First-principles data

Q: What does GGA-PBE give for the SmOs₂B₂ (111) surface in Fddd?
A: The barrier to splitting gaseous N2 in PBE is 0.40 eV, the barrier to splitting adsorbed N2 in PBE is 1.39 eV, the adsorption energy of whole N2 in PBE is -1.36 eV and the energy of N2's fragments side by side in PBE is -1.23 eV.